Computed values

We ran DFT-LDA on ordered Ga$_{0.5}$Al$_{0.5}$N (P3m1) and found that its volume is 10.7 A^3/atom.

When the (010) surface of α-HGaO2 (Pnma) (7.4 Å film) is calculated with GGA-PBE, the conduction band minimum below the vacuum level is 4.01 eV.

We ran PBE+D3(BJ) on a 2D form of Sn$_2$GeSe$_6$ (C2/m) (1 layer) and found that its hole effective mass (harmonic mean over directions) is 0.383 m_0.

We ran GGA-PBE on the (010) surface plane of Zr$_2$CN (C2/m) (8.2 Å film) and found that its average nearest-neighbor distance ⟨d$_{NN}$⟩ is 2.216 angstrom, its separation of the film's two opposite outermost atomic planes is 6.520 angstrom and its minimum interatomic distance is 2.148 angstrom.

When the (10$\bar{1}$0) surface plane of Mg$_2$PtSi (P6$_3$/mmc) (11.0 Å film) is calculated with DFT-LDA (remark: doubtful), the density of states N(E) averaged over approximately E$_F$ ± 0.2 eV is 0.321 states/eV per atom.

We ran r²SCAN on ReGe$_2$ (C2/m) and found that its minimum interatomic distance is 2.485 angstrom.

When the (001) surface plane of Ag$_4$WO$_4$ (I4/mmm) (7.3 Å film) is calculated with PET-OMat-S (machine-learned potential), the surface formation energy is 0.33 J/m².

We ran GGA-PBEsol on tantalum substituting for protactinium ($\mathrm{Ta_{Pa}}$) in PaN (Fm$\bar{3}$m) (1 in 27) and found that its density of states N(E) averaged over approximately E$_F$ ± 0.4 eV is 0.829 states/eV per atom.